Q: What does r²SCAN ΔSCF on r²SCAN+rVV10 geometries give for an O atom (bonded to Ru; one of 3 alike) of intact adsorbed RuO4 on monoclinic HfO₂(001) after fluorination, with 7.6 F atoms/nm² in bridge sites (adsorbed at an areal density of 0.95/nm²) (remark: its lab check passed, but had no case like this; one of several forms of this termination; the surface is metastable, as it has a lower form)?
A: The initial-state part of the O 1s shift (relative to the substrate's own line) is 2.59 eV.

Task: estimate the r²SCAN ΔSCF on r²SCAN+rVV10 geometries result for an O atom (bonded to C) of intact adsorbed Co(CO)3(NO) on clean (110) surface of molybdenum (adsorbed at an areal density of 0.89/nm²) (remark: not checked against measurements).
Answer: initial-state part of the O 1s shift (relative to O bonded to C in gaseous Co(CO)3(NO), after adding the adsorbate-free surface's work function) -0.61 eV